Crystal & Case & Functional & Remark & Result \\
\hline
In dopant at the fcc-Cu Σ7(111) twist GB & one solute atom per 1.16 nm² & PBEsol & only its sign in r2SCAN was checked against measurements & Rice-Wang change in the work of separation per solute atom (negative if embrittling) (solute at its most stable site on either fracture surface) -0.94 eV \\
In-segregated Cu(111)/Ti(0001) coincidence interface & one solute atom per 0.66 nm², matched at 4:3 surface cells, rotated by 30°, Ti strained by -0.6% and -0.6% & r²SCAN & this method missed its lab check; an idealized interface, with no sites tried inside the Ti; the conductor would break within itself first & Rice-Wang change in the work of separation per solute atom (negative if embrittling) (solute on the Ti fracture surface) -0.87 eV; change in the work of separation per area (solute on the Ti fracture surface) -0.21 J/m² \\
Ta substituting for Al at the (211) twin boundary in θ-CuAl₂ & one solute atom per 0.74 nm² & PBEsol & not checked against measurements & Rice-Wang change in the work of separation per solute atom (negative if embrittling) (solute at its most stable site on either fracture surface) 0.60 eV \\
Ni at the Ir(111)/3C-SiC(111) coincidence interface with Si-terminated SiC & one solute atom per 0.77 nm², matched at 4:3 surface cells, rotated by 30°, SiC strained by 1.9% and 1.9% & RPBE & the same calculation in r2SCAN missed its lab check; an idealized interface, with no sites tried inside the SiC; the conductor would break within itself first; includes a transfer of charge that parted faces wouldn't have & Rice-Wang change in the work of separation per solute atom (negative if embrittling) (solute on the SiC fracture surface) 0.22 eV \\
Sn substitution for Ni at the coincidence-lattice interface between NiAl(110) and O-terminated α-quartz SiO₂(0001) & one solute atom per 1.74 nm², matched at 15:8 surface cells, rotated by 30°, SiO2 strained by 2.9% and 0.8% & PBEsol & the same calculation in r2SCAN missed its lab check; an idealized interface, with no sites tried inside the SiO2; the partner has distorted; the conductor would break within itself first; the fracture surfaces are metastable; the bare oxygen-rich face may have a lower form & Rice-Wang change in the work of separation per solute atom (negative if embrittling) (solute on the NiAl fracture surface) -0.70 eV \\
Ag at the coincidence interface of Mo(110) with N-terminated WC-type TaN(0001) & one solute atom per 1.05 nm², matched at 15:14 surface cells, rotated by 0.4°, TaN strained by 1.4% and -0.7% & RPBE & the same calculation in r2SCAN missed its lab check; an idealized interface, with no sites tried inside the TaN; the fracture surfaces are metastable & Rice-Wang change in the work of separation per solute atom (negative if embrittling) (solute on the TaN fracture surface) -0.72 eV \\
Sn at the coincidence interface of Cu(111) with two sheets of 2H-MoS2 & one solute atom per 1.04 nm², matched at 19:12 surface cells, rotated by 6.6°, MoS2 strained by -0.2% and -0.2% & rev-vdW-DF2 & the same calculation in r2SCAN missed its lab check; an idealized interface, with no sites tried inside the MoS2 & Rice-Wang change in the work of separation per solute atom (negative if embrittling) (solute on the Cu fracture surface) -1.31 eV \\
P_Ti at the coincidence-site interface between C54 TiSi₂(001) and Ru(0001) & one solute atom per 0.79 nm², matched at 1:3 surface cells, rotated by 29.9°, Ru strained by 2% and 1.4%, with a the shortest axis and c the longest & RPBE & the same calculation in r2SCAN missed its lab check; an idealized interface, with no sites tried inside the Ru; the conductor would break within itself first & Rice-Wang change in the work of separation per solute atom (negative if embrittling) (solute on the TiSi2 fracture surface) -1.57 eV \\
O-doped Σ3 (112)[11̄0] symmetric tilt grain boundary in bcc Ta & one solute atom per 0.80 nm² & r²SCAN & only its sign was checked against measurements; the host has moments that may be an artifact & Rice-Wang change in the work of separation per solute atom (negative if embrittling) (solute left where the cleavage finds it) -0.73 eV; change in the work of separation per area (solute left where the cleavage finds it) -0.15 J/m² \\
indium at the Σ3 (112)[11̄0] symmetric tilt grain boundary in fcc rhodium & one solute atom per 0.71 nm² & RPBE & only its sign in r2SCAN was checked against measurements & Rice-Wang change in the work of separation per solute atom (negative if embrittling) (solute at its most stable site on either fracture surface) -1.12 eV \\
Ti replacing Al at the coincidence interface between Al₃Sc(111) and Ru(0001) & one solute atom per 0.87 nm², matched at 3:13 surface cells, rotated by 16.1°, Ru strained by 2.7% and 2.7% & RPBE & the same calculation in r2SCAN missed its lab check; an idealized interface, with no sites tried inside the Ru; the conductor would break within itself first & Rice-Wang change in the work of separation per solute atom (negative if embrittling) (solute on the Al3Sc fracture surface) 0.53 eV \\
P on Al sites at the coincidence-matched interface of Si-terminated 3C-SiC(111) with Al₃Sc(111) & one solute atom per 1.16 nm², matched at 4:13 surface cells, rotated by 13.9°, SiC strained by 4.1% and 4.1% & PBEsol & the same calculation in r2SCAN missed its lab check; an idealized interface, with no sites tried inside the SiC; the conductor would break within itself first; includes a transfer of charge that parted faces wouldn't have & Rice-Wang change in the work of separation per solute atom (negative if embrittling) (solute on the SiC fracture surface) -0.13 eV \\
substitutional P (for Al) at the Al₃Sc/wurtzite-AlN (111)/(0001̄) coincidence interface, AlN N-terminated & one solute atom per 1.16 nm², matched at 4:13 surface cells, rotated by 13.9°, AlN strained by 3.2% and 3.2% & r²SCAN & this method missed its lab check; an idealized interface, with no sites tried inside the AlN; the fracture surfaces are metastable; the conductor would break within itself first & Rice-Wang change in the work of separation per solute atom (negative if embrittling) (solute on the Al3Sc fracture surface) -1.03 eV; change in the work of separation per area (solute on the Al3Sc fracture surface) -0.14 J/m² \\
Cr at the Mo(110)/bcc Ta(110) coincidence interface & one solute atom per 0.63 nm², matched at 9:8 surface cells, rotated by 19.5°, Ta strained by 1.1% and 1.1% & PBEsol & the same calculation in r2SCAN missed its lab check; an idealized interface, with no sites tried inside the Ta; an atom of the conductor has entered the other material & Rice-Wang change in the work of separation per solute atom (negative if embrittling) (solute on the Ta fracture surface) 0.06 eV \\
interstitial boron at the metastable variant of the coincidence interface of θ-phase CuAl₂(001) with Al termination and TaN(0001) with the WC structure and Ta termination & one solute atom per 1.08 nm², matched at 3:15 surface cells, rotated by 15°, TaN strained by 0.1% and -3.7% & PBEsol & the same calculation in r2SCAN missed its lab check; an idealized interface, with no sites tried inside the TaN; the clean interface may be only metastable; the fracture surfaces are metastable; the conductor would break within itself first & Rice-Wang change in the work of separation per solute atom (negative if embrittling) (solute on the CuAl2 fracture surface) 0.52 eV \\
Al substituting for Mo at the tetragonal MoSi₂(110)/N-terminated TiN(111) coincidence interface & one solute atom per 0.71 nm², matched at 4:9 surface cells, rotated by 0.1°, TiN strained by 0.9% and 0.6% & PBEsol & the same calculation in r2SCAN missed its lab check; an idealized interface, with no sites tried inside the TiN; a lower, rearranged form isn't counted; the fracture surfaces are metastable & Rice-Wang change in the work of separation per solute atom (negative if embrittling) (solute on the MoSi2 fracture surface) -1.48 eV \\
Mg at the coincidence interface of Mo(110) with N-terminated TiN(111) & one solute atom per 0.98 nm², matched at 14:13 surface cells, rotated by 0.8°, TiN strained by 0.2% and -2.7% & r²SCAN & this method missed its lab check; an idealized interface, with no sites tried inside the TiN; the fracture surfaces are metastable & Rice-Wang change in the work of separation per solute atom (negative if embrittling) (solute on the Mo fracture surface) -0.69 eV; change in the work of separation per area (solute on the Mo fracture surface) -0.11 J/m² \\
Ni at the coincidence boundary between Mo (110) and hexagonal wurtzite AlN (0001̄) terminated by N & one solute atom per 0.84 nm², matched at 6:5 surface cells, rotated by 19.5°, AlN strained by 1.4% and -0.6% & r²SCAN & this method missed its lab check; an idealized interface, with no sites tried inside the AlN; includes a transfer of charge that parted faces wouldn't have & Rice-Wang change in the work of separation per solute atom (negative if embrittling) (solute on the AlN fracture surface) -1.03 eV; change in the work of separation per area (solute on the AlN fracture surface) -0.20 J/m² \\
Cu-for-Ni substitution at the Σ5 (310)[001] STGB of fluorite NiSi₂ & one solute atom per 0.92 nm² & r²SCAN & not checked against measurements; the fracture surfaces are metastable; the cut leaves faces that lie above the crystal's plain ones & Rice-Wang change in the work of separation per solute atom (negative if embrittling) (solute left where the cleavage finds it) 0.16 eV; change in the work of separation per area (solute left where the cleavage finds it) 0.03 J/m²; free-surface segregation energy from a substitutional site in bulk NiSi2 (negative if bound) (solute left where the cleavage finds it) -1.29 eV \\
Ni substituting for Al at the Σ3 (111)[1-10] symmetric tilt grain boundary in CsCl-type IrAl & one solute atom per 0.62 nm² & r²SCAN & not checked against measurements; the fracture surfaces are metastable & Rice-Wang change in the work of separation per solute atom (negative if embrittling) (solute at its most stable site on either fracture surface) -0.07 eV; change in the work of separation per area (solute at its most stable site on either fracture surface) -0.02 J/m²; free-surface segregation energy from a substitutional site in bulk IrAl (negative if bound) (solute at its most stable site on either fracture surface) 0.44 eV \\
interstitial H at the coincidence interface of tetragonal MoSi2(110) with O-terminated α-quartz SiO2(0001) & one solute atom per 1.59 nm², matched at 9:7 surface cells, rotated by 19°, SiO2 strained by 4.4% and 4% & r²SCAN & this method missed its lab check; an idealized interface, with no sites tried inside the SiO2; the partner has distorted; the conductor would break within itself first; the fracture surfaces are metastable; the bare oxygen-rich face may have a lower form & Rice-Wang change in the work of separation per solute atom (negative if embrittling) (solute on the MoSi2 fracture surface) -0.02 eV; change in the work of separation per area (solute on the MoSi2 fracture surface) 0.00 J/m² \\
interstitial oxygen at the (101̄1) twin boundary in TaN (WC structure type) & one solute atom per 0.90 nm² & RPBE & not checked against measurements & Rice-Wang change in the work of separation per solute atom (negative if embrittling) (solute at its most stable site on either fracture surface) -2.87 eV \\
Se at the coincidence interface of Cu(111) with Ru(0001) & one solute atom per 0.72 nm², matched at 13:12 surface cells, rotated by 16.1°, Ru strained by -2.7% and -2.7% & RPBE & the same calculation in r2SCAN missed its lab check; an idealized interface, with no sites tried inside the Ru; the conductor would break within itself first & Rice-Wang change in the work of separation per solute atom (negative if embrittling) (solute on the Cu fracture surface) -1.57 eV \\
Ni at the coincidence interface of Mo(110) with Si-terminated 3C-SiC(111) & one solute atom per 0.84 nm², matched at 6:5 surface cells, rotated by 19.5°, SiC strained by 2.3% and 0.2% & PBEsol & the same calculation in r2SCAN missed its lab check; an idealized interface, with no sites tried inside the SiC; includes a transfer of charge that parted faces wouldn't have & Rice-Wang change in the work of separation per solute atom (negative if embrittling) (solute on the SiC fracture surface) 0.07 eV \\